Ti3Zn (P63/mmc) by PBEsol => density of states within about 0.2 eV of the Fermi energy 1.425 states/eV per atom, Hill shear modulus 50.07 GPa, E_Hill 131.8 GPa, C11 182.2 GPa, C12 100.6 GPa, C13 75.88 GPa
SnGeSSe (R3m), +4.5% biaxial strain in the (0001) plane by r2SCAN => unit-cell edge length a 4.160 Å, cell length c 20.10 Å, density ρ 5.000 g cm⁻³, mean nearest-neighbour (NN) spacing 2.742 Å, minimum first-shell distance around Ge 2.728 Å, maximum first-shell bond length around germanium 3.049 Å
PtPd₂Si₄ (R-3m), at 3 GPa by PBEsol+DMFT => maximum PM-phase persistent d-shell moment 0.012 μB, max. instantaneous d moment 0.784 μB, QP mass enhancement 1.006
BaGa₂H₆ (R3m) by rVV10 => minimum optical phonon frequency ω_min at the Γ point (imaginary modes negative) -324.9 cm⁻¹